Calculated properties

crystal; space group; case; functional; remark; result
Na4Ag2Br5Cl; Cmmm; -; DFT (PBEsol); -; "average high-frequency dielectric constant 3.802; zero-frequency electronic refractive index (directional average) 1.950"
NiPtAl2; P4/mmm; -1.6% uniaxial strain along [001]; r2SCAN meta-GGA; without LO-TO splitting; highest optical phonon frequency at Γ 342 1/cm
Sc2SeP; R3m; -; DFT (PBEsol); without LO-TO splitting; highest optical phonon frequency at Γ 356 1/cm
cubic BaO3Os; Pm-3m, #221; -; DFT (PBEsol); without LO-TO splitting; highest optical phonon frequency at Γ 600 1/cm
ZnGa2STe2Se; P1; +0.8% biaxial strain in the (100) plane; PET-MAD-S 1.6 (machine-learned potential); -; "strain energy 0.799 meV per atom; mean in-plane stress σ∥ (positive = tensile) 0.591 GPa"
cubic BaCu2; Fd-3m, #227; in the unit cell of BaPd2; WC; -; average DOS within approximately ±0.2 eV of the Fermi level 0.357 states/eV per atom
monoclinic Br2CsFSn; P2_1/m, #11; -; HSE03+SOC; -; computed direct gap Eg,dir 3.433 eV
tetragonal AgMoRu; I4mm, #107; -; HSE06 hybrid DFT; -; computed bandgap 0.00 eV
hexagonal GePd2; -; -; rev-vdW-DF2; -; average DOS within approximately ±0.2 eV of the Fermi level 0.226 states/eV per atom
Sr2BrCl3; P-4m2; -; r2SCAN meta-GGA; -; bulk elastic modulus 36 GPa
orthorhombic Al2As3Ga2Sb; Amm2, #38; -; HSE03; -; effective mass of electrons 0.11 m0
tetragonal AlBaCu2S4; I-42m, #121; -; r2SCAN+SOC; -; average DOS within approximately ±0.2 eV of the Fermi level 0.487 states/eV per atom
rhombohedral Ba2Ca3Ge; R-3m, #166; -; DFT (PBEsol); -; computed bandgap 0.00 eV
orthorhombic Rh2Ti; Cmmm, #65; -; DFT (PBEsol); -; "average DOS within approximately ±0.2 eV of the Fermi level 0.693 states/eV per atom; unscreened plasma energy averaged over polarisation directions 4.879 eV; orientationally averaged ρλ figure of merit 9.457 10⁻¹⁶ Ω m²"
hexagonal AuCu5; P-62m, #189; -; HSE06 hybrid DFT; -; computed bandgap 0.00 eV
rhombohedral CMgZr2; R-3m, #166; -; DFT (PBEsol); -; bulk elastic modulus 92 GPa